| Formula | Symmetry | Theory | Remark | Result |
|---|---|---|---|---|
| 2D heterostructure PbFI/HfSSe | - | r2SCAN+rVV10 with HSE06 band edges | this method failed a lab check: barrier for holes | valence band discontinuity ΔE$_v$ (positive if higher in HfSSe) 0.788 eV |
| SrGd$_2$O$_4$(001)/InP(110) | - | r2SCAN+rVV10 | - | work of separation W$_{sep}$ 0.841 J m-2; shortest interfacial contact distance 2.07 Å; interface dipole barrier -1.05 eV |
| HfH$_2$(101) contact to AgAlTe$_2$(101), coincidence cell 2 | - | r2SCAN+rVV10 with HSE06 band edges | this method failed a lab check: a barrier's change between two metals on one substrate | Schottky barrier height for electrons 0.757 eV; Schottky barrier height for holes 1.21 eV |
| TiN(100) contact to Cs$_2$PbCl$_6$(100) | - | r2SCAN+rVV10 with HSE06 band edges | this method failed a lab check: a barrier's change between two metals on one substrate | Schottky barrier height for electrons 0.541 eV; Schottky barrier height for holes 1.88 eV |
| La(001) in contact with rhombohedral oxyfluoride-structured YOF(0001) | - | r2SCAN+rVV10 with HSE06 band edges | - | Schottky barrier height for electrons 1.46 eV |
| IrO2 on CdSe(0001) | - | r2SCAN | - | interface energy 0.119 J m-2 |
| As$_2$Te$_3$(100)/MgO(100) | - | r2SCAN+rVV10 | - | work of separation W$_{sep}$ 0.216 J m-2; shortest interfacial contact distance 3.22 Å; interface dipole barrier 0.138 eV |
| amorphous SiO$_2$/HfO$_2$ stack with an oxide layer whose cations are 75% phosphorus and 25% thallium | - | r2SCAN | a learned potential made the glass | ΔVt -0.740 V |
| HfSiS(001)/cubic HfO$_2$(110) | - | r2SCAN+rVV10 | - | shortest interfacial contact distance 2.72 Å; interface dipole barrier 0.119 eV |
| Zr$_9$S$_2$(001)/RbN$_3$(001) | - | r2SCAN+rVV10 | - | shortest interfacial contact distance 2.00 Å; interface dipole barrier 0.444 eV |
| P-3m1 TiSe2(0001) on Fm-3m Au(111) | - | r2SCAN+rVV10 | - | work of separation W$_{sep}$ 0.840 J m-2; shortest interfacial contact distance 2.65 Å; ΔΦ (TiSe$_2$ relative to Au) 0.207 eV |
| YB$_{12}$(100)/YMg(100) | - | r2SCAN+rVV10 | - | work of separation W$_{sep}$ 3.70 J m-2; shortest interfacial contact distance 2.46 Å; ΔΦ (YB$_{12}$ relative to YMg) 2.24 eV |
| Fm-3m Cu(100) on P6/mmm Li3N(10-10), fit 2 | - | r2SCAN+rVV10 | - | shortest interfacial contact distance 2.08 Å; interface dipole barrier 2.13 eV |
| TiSe$_2$(0001)/Ta$_6$S(10$\bar{1}$) | - | r2SCAN+rVV10 | - | work of separation W$_{sep}$ 1.79 J m-2; shortest interfacial contact distance 2.51 Å; ΔΦ (TiSe$_2$ relative to Ta$_6$S) 1.55 eV |
| ScN(100)/TiPtSn(100) | - | r2SCAN+rVV10 | - | work of separation W$_{sep}$ 1.22 J m-2; shortest interfacial contact distance 2.12 Å; interface dipole barrier -0.818 eV |
| La(001) on YF3(111) (β-YF3 structure) | - | r2SCAN+rVV10 | this method failed a lab check: a work of adhesion's change between two substrates | work of separation W$_{sep}$ 0.940 J m-2; work of adhesion W$_{ad}$ (at most 2γ_metal) 0.940 J m-2; θ$_c$ 83.2 deg |
| Ba$_2$ZrO$_4$(001)/Sr$_2$TiO$_4$(001) stack | - | r2SCAN+rVV10 with HSE06 band edges | - | valence band discontinuity ΔE$_v$ (positive if higher in Ba$_2$ZrO$_4$) -0.176 eV; conduction band discontinuity ΔE$_c$ (positive if higher in Ba$_2$ZrO$_4$) 0.900 eV |
| Fm-3m Rh(111) on P4/nmm InBi(001), fit 2 | - | r2SCAN+rVV10 | - | work of separation W$_{sep}$ 2.37 J m-2; shortest interfacial contact distance 2.60 Å; ΔΦ (Rh relative to InBi) 0.760 eV |
| Sn(100) in contact with rock salt-structured LiF(001) | - | r2SCAN+rVV10 | - | film–substrate separation 3.34 Å |
| Ti$_3$SiC$_2$(0001)/PbS(111) | - | r2SCAN+rVV10 | - | shortest interfacial contact distance 2.41 Å; interface dipole barrier 1.38 eV |
| La$_4$Rh$_2$Au | I$\bar{4}$2d | r2SCAN | - | formation energy per atom -0.75 eV/atom |
| TaSi$_2$(10$\bar{1}$0)/LaCuOS(102) | - | r2SCAN+rVV10 | - | shortest interfacial contact distance 1.91 Å; interface dipole barrier 0.216 eV |
| Fm-3m Al(100) on P63/m Nb3Se4(10-10) | - | r2SCAN+rVV10 | - | work of separation W$_{sep}$ 1.47 J m-2; shortest interfacial contact distance 2.53 Å; ΔΦ (Al relative to Nb$_3$Se$_4$) 0.765 eV |
| Mo$_3$Al$_2$C(100)/LuTaO$_4$(11$\bar{1}$) | - | r2SCAN+rVV10 | - | shortest interfacial contact distance 1.79 Å; interface dipole barrier 0.518 eV |
| Pt(110)/RhTe(10$\bar{1}$0) | - | r2SCAN+rVV10 | - | work of separation W$_{sep}$ 2.47 J m-2; shortest interfacial contact distance 2.68 Å; ΔΦ (Pt relative to RhTe) 0.613 eV |
| CdGaON | Pca2$_1$ | HSE06 | - | calculated smallest direct band-gap energy E$_g$,dir 1.65 eV; calculated electronic band gap E$_g$ with SOC included 1.65 eV |
| YSb(100)/YF$_3$(010) | - | r2SCAN+rVV10 | - | shortest interfacial contact distance 2.36 Å; interface dipole barrier 0.699 eV |
| AlP0.75Sb0.25/In0.3125Ga0.6875P on GaAs(001) | - | HSE06+SOC | - | conduction band discontinuity ΔE$_c$ (positive if higher in In$_{0.3125}$Ga$_{0.6875}$P) 0.371 eV; valence band discontinuity ΔE$_v$ (positive if higher in AlP$_{0.75}$Sb$_{0.25}$) 0.0852 eV; calculated bandgap of AlP$_{0.75}$Sb$_{0.25}$ 1.50 eV; calculated bandgap of In$_{0.3125}$Ga$_{0.6875}$P 1.96 eV |
| Pm-3m LaZn(100) on Pnma Sr3SiO(010), fit 3 | - | r2SCAN+rVV10 | - | shortest interfacial contact distance 2.13 Å; interface dipole barrier 1.63 eV |
| 2D heterostructure CH/MgAl$_2$S$_4$ | - | r2SCAN+rVV10 | - | interlayer binding energy per unit area 12.6 meV/Å^2; interfacial distance 2.84 Å; interfacial dipole step ΔV 0.0233 eV |
| cubic La(111)/MgAu(110) | - | r2SCAN+rVV10 | - | work of separation W$_{sep}$ 2.12 J m-2; shortest interfacial contact distance 3.08 Å; ΔΦ (La relative to MgAu) -0.785 eV |
| Im-3m Nb(110) on Pbcn MgNb2O6(100) | - | r2SCAN+rVV10 | this method failed a lab check: work of separation | work of separation W$_{sep}$ 2.57 J m-2 |